Simulation summary

According to r²SCAN, LiAsSe2 (space group P2_1/c) has a formation energy per atom of -0.58 eV per atom.